Hg2GeO4 [#70], calculated at 300 K | r2SCAN+rVV10 | Λ_median of heat-carrying phonons 16 nm | thermal-conductivity-weighted median phonon group velocity 1.7 km/s | τ_median of heat-conducting phonons 10 ps
tetragonal tungsten bronze Ba3Nb5O15 | r2SCAN meta-GGA (remark: has imaginary modes) | softest phonon mode frequency (negative if unstable) -61 cm⁻¹